DFT results

At the r²SCAN+D3(BJ)-ATM level, Cd4SSe3 in Cm (remark: doubtful: it includes the strain energy of another functional's geometry) shows a ΔHf of -0.8 eV per atom. At the PBEsol level, Mg2GeSiO6 in Cc (applied [100]–[010] shear of +4.5%) (remark: doubtful) shows a directionally averaged hole effective mass (harmonic mean) of 3.760 m_0. According to HSE06+D3(BJ)-ATM, Cu2CdSnTe2S2 in Fmm2 (+3% biaxial strain in the (001) plane, other dimensions held) has a calculated VBM–CBM gap of 0.4 eV. According to PBE, MoGeSi in I4mm (+1% biaxial strain in the (001) plane) has a strain-induced change in total energy of 3.615 meV atom⁻¹ and a mean in-plane normal stress in the tension-positive convention of 3.983 GPa. At the Stillinger-Weber (force field) level, Zn3SSeTe in P3m1 (biaxial ε∥ = -0.5%, (0001) plane) shows an atomic volume of 24 A^3/atom. According to HSE06, Hf3CrN4 in C2/m has a calculated VBM–CBM gap of 0.0 eV. According to WC, Nb3P in I-42m (20 GPa) has a calculated VBM–CBM gap of 0.0 eV. When Nb3P (Ti3P type (tP32), P42/n) at ambient pressure is measured, the band gap is 0 eV (a metal, no gap). According to LDA, MnNi2Si in Fm-3m has an atomic volume of 11 A^3/atom. At the PBE+D3 level, SbI3Cl8 in P-1 (remark: doubtful) shows a directionally averaged hole effective mass (harmonic mean) of 3.350 m_0. At the r2SCAN level, a nanosheet of gallium telluride (remark: doubtful) shows a lowest q = 0 optical phonon frequency ν_opt (minus sign if imaginary) of 47.03 cm^-1. According to RPBE, Sn4Ge3C in P-43m has a calculated VBM–CBM gap of 0.0 eV. At the LDA level, palladium thiophosphate in P-3m1 (biaxial ε∥ = -1.5%, (0001) plane) shows a calculated direct gap Eg,dir of 1.467 eV.